With rev-vdW-DF2, we obtain for an ordered monolayer of the amine C10H6F17N (R-NH2 → RNH2*, R = 1H,1H,2H,2H-perfluorodecyl) on bare Re(0001) (remark: not checked against measurements; a small difference, which magnifies errors) a reaction energy per added molecule (on going from 2.54 to 3.05 per nm², negative if favourable) of -0.8 eV and a reaction energy per added molecule (on going from 3.05 to 3.81 per nm², negative if favourable) of -1.7 eV.
With optB88-vdW on rev-vdW-DF2 geometries, we obtain for an ordered monolayer of the carboxylic acid C13H23F3O2 (R-COOH → RCOO* + H*, R = 12,12,12-trifluorododecyl, H* on a surface anion) on bare (10-10) surface of GaN (remark: not checked against measurements; a small difference, which magnifies errors) a reaction energy per added molecule (on going from 2.43 to 3.04 per nm², negative if favourable) of -5.2 eV and a reaction energy per added molecule (on going from 3.04 to 4.06 per nm², negative if favourable) of -3.7 eV.
Calculations on an ordered monolayer of the alkyne C8H6 (R-C≡CH → RCC* + ½ H2, R = phenyl) on clean silver (111) surface with rev-vdW-DF2 (remark: not checked against measurements; a small difference, which magnifies errors) yield a reaction energy per added molecule (on going from 3.47 to 3.97 per nm², negative if favourable) of -1.0 eV and a reaction energy per added molecule (on going from 3.97 to 4.63 per nm², negative if favourable) of -0.8 eV.
With r²SCAN+rVV10 on rev-vdW-DF2 geometries, we obtain for an ordered monolayer of the silanetriol C18H40O3Si (O-H* + R-Si(OH)3 → O-Si(OH)2R* + H2O, R = octadecyl) on hydroxylated rutile SnO2(110), with 4.7 terminal OH and 4.7 bridging OH per nm² (remark: not checked against measurements; sensitive to the slab's thickness; the silanes aren't cross-linked; a small difference, which magnifies errors) a reaction energy per added molecule (on going from 3.11 to 4.66 per nm², negative if favourable) of -1.3 eV.
With r²SCAN+rVV10 on rev-vdW-DF2 geometries, we obtain for an ordered monolayer of the sulfonic acid C4H10O3S (R-SO3H → RSO3* + ½ H2, R = butyl) on bare (100) surface of TiN (remark: not checked against measurements; a small difference, which magnifies errors) a reaction energy per added molecule (on going from 3.20 to 3.74 per nm², negative if favourable) of -2.6 eV and a reaction energy per added molecule (on going from 3.74 to 4.48 per nm², negative if favourable) of -3.2 eV.
Calculations on an ordered monolayer of the thiol C12H26S (R-SH → RS* + ½ H2, R = dodecyl) on bare (100) surface of ZrN with BEEF-vdW on rev-vdW-DF2 geometries (remark: not checked against measurements; a small difference, which magnifies errors) yield a reaction energy per added molecule (on going from 3.18 to 3.82 per nm², negative if favourable) of -2.6 eV and a reaction energy per added molecule (on going from 3.82 to 4.77 per nm², negative if favourable) of -2.6 eV.
Calculations on an ordered monolayer of the thiol C4H10S (R-SH → RS* + ½ H2, R = butyl) on clean copper (110) surface with optB88-vdW on rev-vdW-DF2 geometries (remark: not checked against measurements; without the metal adatoms that real thiolates bind; a thicker slab binds a little more weakly; a small difference, which magnifies errors) yield a reaction energy per added molecule (on going from 3.72 to 4.46 per nm², negative if favourable) of -2.6 eV and a reaction energy per added molecule (on going from 4.46 to 5.58 per nm², negative if favourable) of -1.8 eV.
Calculations on an ordered monolayer of the phosphonic acid C6H6F9O3P (R-PO(OH)2 → RPO3H* + ½ H2, R = 1H,1H,2H,2H-perfluorohexyl) on clean cobalt (0001) surface with optB88-vdW on rev-vdW-DF2 geometries (remark: not checked against measurements; a small difference, which magnifies errors) yield a reaction energy per added molecule (on going from 2.72 to 3.17 per nm², negative if favourable) of -3.9 eV and a reaction energy per added molecule (on going from 3.17 to 3.81 per nm², negative if favourable) of -3.2 eV.
Calculations on an ordered monolayer of the sulfonic acid C6H6O3S (R-SO3H → RSO3* + H*, R = phenyl, H* on a surface anion) on pristine (110) surface of rutile GeO$_{2}$ with optB88-vdW on rev-vdW-DF2 geometries (remark: not checked against measurements; sensitive to the slab's thickness; a small difference, which magnifies errors; at one density or more, not every molecule is bonded to the surface; at one density or more, protons moved, so the layer isn't quite the equation's product) yield a reaction energy per added molecule (on going from 3.74 to 4.20 per nm², negative if favourable) of 0.1 eV.
Calculations on an ordered monolayer of the phosphonic acid C11H25O3P (R-PO(OH)2 → RPO3H* + H*, R = undecyl, H* on a surface anion) on bare (10-10) surface of AlN with rev-vdW-DF2 (remark: not checked against measurements; a small difference, which magnifies errors; at one density or more, protons moved, so the layer isn't quite the equation's product; at one density or more, the molecules pull a cation off the surface, and may etch it) yield a reaction energy per added molecule (on going from 3.24 to 4.32 per nm², negative if favourable) of -3.8 eV.
Calculations on an ordered monolayer of the phosphonic acid C7H9O3P (R-PO(OH)2 → RPO3H* + ½ H2, R = benzyl) on bare W(110) with optB88-vdW on rev-vdW-DF2 geometries (remark: not checked against measurements; a small difference, which magnifies errors) yield a reaction energy per added molecule (on going from 3.54 to 4.04 per nm², negative if favourable) of -3.7 eV and a reaction energy per added molecule (on going from 4.04 to 4.72 per nm², negative if favourable) of -2.8 eV.
With r²SCAN+rVV10 on rev-vdW-DF2 geometries, we obtain for an ordered monolayer of the amine C12H27N (R-NH2 → RNH2*, R = dodecyl) on clean titanium (0001) surface (remark: not checked against measurements; r2SCAN+rVV10's magnetism here may be an artefact; a small difference, which magnifies errors; at one density or more, without spin, though the layer may be magnetic) a reaction energy per added molecule (on going from 3.85 to 4.49 per nm², negative if favourable) of -1.7 eV and a reaction energy per added molecule (on going from 4.49 to 5.39 per nm², negative if favourable) of -1.2 eV.